Computed values

SiO2 in Ama2 / r2SCAN (remark: doubtful: two programs disagree under PBEsol) / mean coefficient of linear thermal expansion at room temperature: 16.29 ppm/K; vs experiment: SiO2 (amorphous, fused quartz fiber): linear thermal expansion coefficient 0.54 10⁻⁶/K
SrCaGe in F-43m / PBEsol / electron effective mass m*: 0.46 m₀
YMgRh2Ge2 in P-3m1 / PBEsol / formation enthalpy: -0.81 eV per atom
LuScIn2N4 in P2/m / mBEEF / calculated band-gap energy: 2.11 eV